r²SCAN predicts that the (001) surface of yttrium vanadium oxide (YV3O9) (P2_1/m) has a surface energy per unit area of 0.48 J/m².

r²SCAN, for the best-conducting or the mean polarisation gives niobium silicide (Nb2Si) (I4/mcm) (remark: above a zero of ε1 at 1.54 eV that is too damped to count) an energy ħω_pl of the lowest plasma resonance (highest-conductivity or mean polarisation) of 20.59 eV.

r²SCAN predicts that mercury zinc sulfide (HgZnS2) (P3m1) has a phononic thermal conductivity κph parallel to the crystallographic a axis at 300 K from the BTE at the r2SCAN level of 2.30 W/mK, a κph(300 K) parallel to b from the Peierls–Boltzmann equation at the r²SCAN level of 2.30 W/mK, a lattice thermal conductivity κL in the c direction at 300 K from the phonon BTE with the r2SCAN functional of 1.44 W/mK, a phonon mean free path at 50% cumulative lattice thermal conductivity at 300 K (BTE, r2SCAN) of 11.5 nm, a directionally averaged lattice thermal conductivity κl at 300 K for a monoisotopic composition (Peierls–Boltzmann equation, r2SCAN) of 2.05 W/mK and a four-phonon scattering fraction for heat-carrying modes at 300 K from the Boltzmann transport equation with r2SCAN of 30.0 %.

rev-vdW-DF2 gives lithium aluminum tin sulfide (LiAlSnS4) (Imma) a magnetic moment per atom of 0.00 μB per atom.

r²SCAN+rVV10 predicts that magnesium zinc telluride (Mg4ZnTe5) (R3m) has a phononic thermal conductivity κph parallel to the crystallographic a axis at 300 K from the BTE at the r2SCAN level of 9.09 W/mK, a κph(300 K) parallel to b from the Peierls–Boltzmann equation at the r²SCAN level of 9.09 W/mK, a lattice thermal conductivity κL in the c direction at 300 K from the phonon BTE with the r2SCAN functional of 7.61 W/mK, a phonon mean free path at 50% cumulative lattice thermal conductivity at 300 K (BTE, r2SCAN) of 72.0 nm, a directionally averaged lattice thermal conductivity κl at 300 K for a monoisotopic composition (Peierls–Boltzmann equation, r2SCAN) of 8.92 W/mK and a four-phonon scattering fraction for heat-carrying modes at 300 K from the Boltzmann transport equation with r2SCAN of 17.0 %.

r²SCAN gives ThCu3 intermetallic (P6_3/mmc) a mass density of 9.83 g/cm3, an energy relative to competing phases of 76 meV atom⁻¹, a cohesion energy of 4.49 eV atom⁻¹ and a density of states at the Fermi level of 0.48 per eV per atom.

r²SCAN gives strontium palladium oxide (Sr2PdO3) (Immm) a magnetic moment per atom of 0.00 μB per atom.

r²SCAN gives LaYO3 (R3c) an electronic dielectric constant of 4.13, a frequency of the lowest-lying optic mode at the zone centre of 120 cm⁻¹, a wavenumber of the highest vibrational mode at the Brillouin zone center with TO–LO splitting of 598 cm⁻¹ and a mean polar phonon frequency of 216 cm⁻¹.

r²SCAN+U gives neodymium vanadium oxide (NdVO3) (P2_1/m) (remark: 4f moments left out) a magnetic moment per atom of 0.00 μB per atom.

r²SCAN gives the (100) surface of ScTi intermetallic (Pbcm) a surface energy per unit area of 0.95 J/m².

r²SCAN, from the Fermi surface predicts that N3Sc4Si (P6_3/mmc) has a ⟨ωp⟩ of 3.36 eV.

HSE06 with spin-orbit coupling where it matters, at 300 K gives Ga4SnSb2Te (I-42m) a conduction-band DOS effective mass from HSE06 of 0.04 mₑ.